Computed values

With HSE06-D3(BJ)//r2SCAN+rVV10 with a ωB97M-V cluster correction, we obtain for the etch step (*O)2SiF2 + H2O(g) → (*O)SiF2(OH) + *OH (H2O breaking the Si-O back bond; once the site has reacted with 1 HF) on (101) face of α-cristobalite SiO2 carrying 4.9 NH2 per nm² (lateral cell size: 1.63 nm²) (remark: r2SCAN+rVV10 missed its lab check on barriers; the surface is metastable, as it has a lower form) an activation barrier (from the adsorbed state) of 1.42 eV, a transition-state energy (relative to the separated reactants) of 0.98 eV and a reverse barrier of 0.88 eV.

Calculations on the etch step (*Si)(*SiH)2Si(OCH3) + H2O(g) → (*Si)(*SiH)Si(OCH3)(OH) + *SiH2 (H2O breaking the Si-Si chain bond) on Si(110), with one H on each top Si atom (1.25 nm² cell) with r2SCAN+rVV10 (remark: this method missed its lab check on barriers) yield an activation barrier (from the adsorbed state) of 2.06 eV, a transition-state energy (relative to the separated reactants) of 1.82 eV, a reverse barrier of 1.56 eV and an overall barrier (largest rise from any state to a later one) of 2.06 eV.

Calculations on the ligand transfer F* + SnCl4 → Cl* + SnFCl3, which hands Cl to a top Al atom (originally bonded to 3 O and 3 F) on fluorinated α-Al2O3(0001), with 15.3 F per nm² (1.37 nm² cell) with rev-vdW-DF2//r2SCAN+rVV10 (remark: r2SCAN+rVV10 missed its lab check on barriers; a lower path may exist; a surface atom is also pulled from its site) yield an activation barrier (from the adsorbed state) of 2.46 eV, a transition-state energy (relative to the separated reactants) of 2.15 eV and a reverse barrier (from an intermediate) of 0.23 eV.

With rev-vdW-DF2//r2SCAN+rVV10, we obtain for the reaction F* + SiF3* → SiF4 (ligand's removal by a reducing agent's fragment; following SiF4 → SiF3* + F*; the grafted Si is bonded to three W of the surface) on W(110) clean surface (1.13 nm² simulation cell) (remark: not checked against measurements; the saddle covers only part of the step) an activation barrier of 0.63 eV and a reverse barrier (from an intermediate) of 0.51 eV.

Calculations on the reaction N2H4 → NHNH2* + H* (dissociative adsorption) on Pd(111) clean surface (1.05 nm² simulation cell) with RPBE//r2SCAN+rVV10 (remark: r2SCAN+rVV10 missed its lab check on barriers; its electronic state is in doubt) yield an activation barrier (from the adsorbed state) of 1.01 eV, a transition-state energy (relative to the separated reactants) of 0.75 eV and a reverse barrier of 0.97 eV.

With RPBE//r2SCAN+rVV10, we obtain for the reaction Br* + H* → HBr(g) (recombinative desorption) at facing atoms of two dimer rows (Ge-Br and Sn-H) on otherwise clean Ge(001)-2×1 (2.56 nm² cell) (remark: r2SCAN+rVV10 missed its lab check on barriers) an activation barrier of 0.80 eV, a reverse barrier (from the adsorbed products) of 0.03 eV and an overall barrier (largest rise from any state to a later one, desorption included) of 0.80 eV.

With r2SCAN+rVV10, we obtain for the etch step *GaCl2 + *N + HF(g) + HF(g) → *GaCl2-F + *N-H + HF(g), where F is shared with Ga and Ga (HF splitting its H-F bond over GaCl2 and N, with a second HF as the proton's relay) on GaN(0001) with Cl:Ga(top) = 3:4 (in-plane supercell area: 1.05 nm2) (remark: not checked against measurements; a higher saddle may lie on the way; other bonds change too; the polar slab has an unscreened field; the saddle covers only a later part of the step) an activation barrier (from the adsorbed state) of 1.86 eV, a transition-state energy (relative to the separated reactants) of 0.66 eV and an overall barrier (largest rise from any state to a later one, desorption included) of 1.86 eV.

With r2SCAN+rVV10, we obtain for the reaction Ti(NMe2)4 → Ti(NMe2)3* + NMe2* (dissociative adsorption) on unpassivated Ge(100) p(2×2) surface with buckled dimers (1.28 nm² simulation cell) (remark: this method missed its lab check on barriers; a higher saddle may lie on the way; a more strongly bound state lies off this path; the saddle covers only a later part of the step) an activation barrier (from the adsorbed state) of 0.33 eV and an overall barrier (largest rise from any state to a later one) of 0.33 eV.

With r2SCAN+rVV10, we obtain for the reaction Te-O + NH3 → Te-NH2 + H-O of one molecule with one Te-O bond in TeO2 in non-crystalline form (reaction at the bond whose TS lies lowest of those examined) (remark: barely checked against measurements; a learned potential made the glass; probably about 0.2 eV too low, to judge by coupled cluster on molecules) an activation barrier (from the molecule's lowest state beside the bond) of 0.57 eV.

With RPBE//r2SCAN+rVV10, we obtain for the ligand transfer F* + SiHCl(CH3)2 → Cl* + SiHF(CH3)2, which hands Cl to a top Ga atom (originally bonded to 6 F) on GaF3(01-12) at its sixfold site (2.01 nm² cell) (remark: r2SCAN+rVV10 missed its lab check on barriers; a lower path may exist) an activation barrier (from the adsorbed state) of 0.78 eV, a transition-state energy (relative to the separated reactants) of 0.66 eV and a reverse barrier (from the adsorbed products) of 1.33 eV.

With HSE06-D3(BJ)//r2SCAN+rVV10, we obtain for the reaction F* + H* → HF(g) (recombinative desorption) at two neighbouring top atoms (Ge-F and Ge-H) on Si(111) surface with all other surface sites capped by H (1.15 nm² simulation cell) (remark: r2SCAN+rVV10 missed its lab check on barriers; a state with two lone dangling bonds may have a lower, spin-polarized form) an activation barrier of 1.90 eV, a reverse barrier (from the adsorbed products) of 0.25 eV and an overall barrier (largest rise from any state to a later one, desorption included) of 2.00 eV.

Calculations on the reaction H(g) + F* → HF(g) (abstraction by a radical) at a surface C atom on otherwise H-covered diamond(001)-2×1 (a neighbouring C bears H, 1.01 nm² cell) with r2SCAN+rVV10 (remark: this method missed its lab check on barriers) yield an activation barrier (from the adsorbed state) of 0.87 eV, a transition-state energy (relative to the separated reactants) of 0.80 eV, a reverse barrier (from the adsorbed products) of 2.03 eV and an overall barrier (largest rise from any state to a later one, desorption included) of 0.87 eV.

Calculations on the reaction F* + SiF3* → SiF4 (ligand's removal by a reducing agent's fragment; following SiF4 → SiF3* + F*; the grafted Si is bonded to one Co of the surface) on Co(0001) clean surface (0.84 nm² simulation cell) with RPBE//r2SCAN+rVV10 (remark: not checked against measurements) yield an activation barrier of 0.55 eV and a reverse barrier (from the adsorbed products) of 0.05 eV.

With r2SCAN on r2SCAN+rVV10 geometries, we obtain for the reaction Al-O + HCl → Al-Cl + H-O of one molecule with one Al-O bond in Al2SiO5 in non-crystalline form (reaction at the bond whose TS lies lowest of those examined) (remark: barely checked against measurements; a learned potential made the glass; probably about 0.2 eV too low, to judge by coupled cluster on molecules; the search is unsure in glasses with a metal; the molecule may have easier ways to react) an activation barrier (from the molecule's lowest state beside the bond) of 0.35 eV.

With r2SCAN+rVV10, we obtain for the reaction B-O + CH3OH → B-OCH3 + H-O of one molecule with one B-O bond in BPSG oxide with atomic ratios B/Si = 3/14 and P/Si = 2/14 (simulation cell Si28B6P4O75) (single representative site, bond length 1.36 Å, bond angle 139° at the leaving O, nearest neighbors 3 O for the attacked B and 1 B and 1 Si for the leaving O) (remark: barely checked against measurements; the glass is a bond-switching model; other bonds change too; probably about 0.2 eV too low, to judge by coupled cluster on molecules; includes the molecule's move from another atom, where it may react more easily) an activation barrier (from the molecule's lowest state beside the bond) of 1.71 eV.

With HSE06-D3(BJ)//r2SCAN+rVV10, we obtain for the ligand transfer F* + Al(C2H5)3 → C2H5* + AlF(C2H5)2, which hands C2H5 to a top Hf atom (originally bonded to 6 F) on amorphous HfF4 (a-HfF4) (in-plane supercell area: 1.39 nm2) (remark: r2SCAN+rVV10 missed its lab check on barriers; a higher saddle may lie on the way; a lower path may exist; one site of one small amorphous model) an activation barrier (from the adsorbed state) of 0.35 eV, a transition-state energy (relative to the separated reactants) of -1.10 eV and a reverse barrier (from the adsorbed products) of 0.75 eV.

With HSE06-D3(BJ)//r2SCAN+rVV10, we obtain for the reaction N-AlMe2* + H → N-AlMe(CH2)* + H2 (hydrogen abstraction by a radical; following N-H* + AlMe3 → N-AlMe2* + CH4; the grafted Al is bonded to one N and one NH2 of the surface) on (10-10)-oriented AlN functionalized with a single NH2 at every surface Al site and a single H at every surface N site (computational cell spanning 0.93 nm^2) (remark: not checked against measurements) an activation barrier (from the adsorbed state) of 0.33 eV.

Calculations on the reaction N-SiH2(NEt2)* + NH2 → N-SiH2(NEtCHMe)* + NH3 (hydrogen abstraction by a radical; following N-H* + SiH2(NEt2)2 → N-SiH2(NEt2)* + HNEt2; the grafted Si is bonded to one NH of the surface) on β-Si3N4(0001) with 6.0 NH2 and 6.0 NH per nm² (1.50 nm² cell) with RPBE//r2SCAN+rVV10 (remark: not checked against measurements) yield an activation barrier (from the adsorbed state) of 0.01 eV, a transition-state energy (relative to the separated reactants) of -0.05 eV, a reverse barrier (from the adsorbed products) of 0.87 eV and an overall barrier (largest rise from any state to a later one, desorption included) of 0.03 eV.

With r2SCAN+rVV10, we obtain for the reaction HfCl4 → HfCl3* + Cl* (dissociative adsorption) on unfunctionalized a-HfO2 (computational cell spanning 1.19 nm^2) (remark: this method missed its lab check on barriers; a higher saddle may lie on the way; a lower path may exist; one patch of a glass that a learned potential made) an activation barrier (from the adsorbed state) of 1.14 eV.

Calculations on the etch step *ZnF + HF(g) → *ZnF-F + H (on 1 O), where F is shared with Zn and Zn (HF splitting its H-F bond) on fluorinated wurtzite ZnO(0001), with 5.6 bridging F per nm² (at a site with one Zn that starts bonded to O at 1.93, O at 1.93, O at 1.94 and F at 2.07 Å, 1.08 nm² cell) with RPBE//r2SCAN+rVV10 (remark: not checked against measurements; a barrierless path may exist; the polar slab has an unscreened field) yield an activation barrier (from the adsorbed state) of 1.41 eV, a transition-state energy (relative to the separated reactants) of 0.83 eV and a reverse barrier of 0.65 eV.

With RPBE//r2SCAN+rVV10, we obtain for the reaction O-H* + O-Ta(NMe2)4* → (O)2Ta(NMe2)3* + HNMe2 (later ligand exchange; following O-H* + Ta(NMe2)5 → O-Ta(NMe2)4* + HNMe2; the grafted Ta is bonded to one O of the surface) on hydroxylated hexagonal La2O3(0001) at a coverage of 10.0 OH per nm² (1.20 nm² simulation cell) (remark: r2SCAN+rVV10 missed its lab check on barriers) an activation barrier of 0.54 eV and a reverse barrier (largest rise from a minimum to a saddle) of 0.41 eV.

With ωB97M-V//r2SCAN+rVV10, we obtain for the reaction C2H5* + H* → C2H6(g) (recombinative desorption) at two top atoms that face each other across a trough (Ga-C2H5 and As-H) on otherwise bare GaAs(110) (1.35 nm² simulation cell) (remark: r2SCAN+rVV10 missed its lab check on barriers) an activation barrier of 1.37 eV and a reverse barrier (from the adsorbed products) of 2.23 eV.

With r2SCAN+rVV10, we obtain for the reaction Sb(CH3)3(g) → Sb(CH3)2* + CH3* (dissociative adsorption; Sb(CH3)2 goes to the P atom and CH3 to the In atom) at two bonded surface atoms (bare In and bare P) on clean InP(110) surface (computational cell spanning 1.47 nm^2) (remark: this method missed its lab check on barriers; a higher saddle may lie on the way) an activation barrier (from the adsorbed state) of 1.92 eV, a transition-state energy (relative to the separated reactants) of 0.81 eV and a reverse barrier of 2.05 eV.

Calculations on the reaction N2H4 → NH2* + NH2* (dissociative adsorption) on Al(111) clean surface (1.10 nm² simulation cell) with RPBE//r2SCAN+rVV10 (remark: r2SCAN+rVV10 missed its lab check on barriers; a structure isn't fully relaxed) yield an activation barrier (from the adsorbed state) of 0.59 eV, a transition-state energy (relative to the separated reactants) of 0.22 eV and a reverse barrier of 1.96 eV.

With rev-vdW-DF2//r2SCAN+rVV10, we obtain for the reaction O-H* + Ti(OiPr)4 → O-Ti(OiPr)3* + iPrOH (first ligand exchange) on hydroxylated bixbyite In2O3(111), with 3.4 bridging OH per nm² (1.78 nm² cell) (remark: r2SCAN+rVV10 missed its lab check on barriers; a more strongly bound state lies off this path) an activation barrier (from the adsorbed state) of 0.42 eV.

With rev-vdW-DF2//r2SCAN+rVV10, we obtain for the reaction N2H4 → NHNH2* + H* (dissociative adsorption) on bare monoclinic ZrO2(-111) (1.33 nm² cell) (remark: r2SCAN+rVV10 missed its lab check on barriers; a higher saddle may lie on the way) an activation barrier (from the adsorbed state) of 0.97 eV, a transition-state energy (relative to the separated reactants) of -0.84 eV and a reverse barrier of 0.15 eV.

With r2SCAN+rVV10, we obtain for the reaction Si-O + NH3 → Si-NH2 + H-O of one molecule with one Si-O bond in amorphous TiSi2O6 (at one 1.64 Å bond picked for a low transition state, with the attacked Si bonded to 4 O, and the leaving O to 1 Si and 1 Ti at an angle of 140° to the bond) (remark: barely checked against measurements; a learned potential made the glass; other bonds change too; probably about 0.2 eV too low, to judge by coupled cluster on molecules; the search is unsure in glasses with a metal; includes the molecule's move from another atom, where it may react more easily) an activation barrier (from the molecule's lowest state beside the bond) of 1.03 eV.

With r2SCAN+rVV10, we obtain for the ligand transfer Cl* + Zn(C2H5)2 → C2H5* + ZnCl(C2H5), which hands C2H5 to a top Cu atom (originally bonded to 3 Cl) on (110) CuCl surface (in-plane supercell area: 1.60 nm2) (remark: this method missed its lab check on barriers; the saddle may be that of another motion; the whole slab distorted, so it may not be the real surface) an activation barrier (from the adsorbed state) of 0.59 eV, a transition-state energy (relative to the separated reactants) of -0.28 eV and a reverse barrier (from the adsorbed products) of 0.13 eV.

With PBE0-D3(BJ) on r2SCAN+rVV10 geometries, we obtain for the reaction Si-O + HCl → Si-Cl + H-O of one molecule with one Si-O bond in Hf2Si2O5N2 in non-crystalline form (reaction at the bond whose TS lies lowest of those examined) (remark: barely checked against measurements; a learned potential made the glass; probably about 0.2 eV too low, to judge by coupled cluster on molecules; the search is unsure in glasses with a metal; the molecule may have easier ways to react; the attacked bond doesn't fully break; a higher saddle may lie on the way; includes the molecule's move from another atom, where it may react more easily) an activation barrier (from the molecule's lowest state beside the bond) of 0.39 eV.

Calculations on the reaction SiCl4 → SiCl3* + Cl* (dissociative adsorption) on bare (101) surface of anatase TiO2 (computational cell spanning 1.16 nm^2) with rev-vdW-DF2//r2SCAN+rVV10 (remark: r2SCAN+rVV10 missed its lab check on barriers; a barrierless path may exist) yield an activation barrier (from the adsorbed state) of 0.26 eV, a transition-state energy (relative to the separated reactants) of -0.29 eV, a reverse barrier of 1.06 eV and an overall barrier (largest rise from any state to a later one) of 0.26 eV.

With rev-vdW-DF2//r2SCAN+rVV10, we obtain for the reaction Si2Cl6 → SiCl3* + SiCl3* (dissociative adsorption; SiCl3 = trichlorosilyl) on unfunctionalized a-InGaZnO4 (computational cell spanning 1.16 nm^2) (remark: r2SCAN+rVV10 missed its lab check on barriers; a barrierless path may exist; one patch of a glass that a learned potential made) an activation barrier (from the adsorbed state) of 0.04 eV, a transition-state energy (relative to the separated reactants) of -0.80 eV, a reverse barrier of 1.72 eV and an overall barrier (largest rise from any state to a later one) of 0.04 eV.

With r2SCAN+rVV10, we obtain for the reaction AsH2* → AsH* + H* (decomposition of an adsorbed fragment; the group's H moves to a surface As atom that is three or more bonds from its site) at two bonded surface atoms (In-AsH2 and As-H) on otherwise bare InAs(110) (1.57 nm² simulation cell) (remark: this method missed its lab check on barriers; a higher saddle may lie on the way; the surface rearranged as it relaxed) an activation barrier of 1.19 eV and a reverse barrier of 0.32 eV.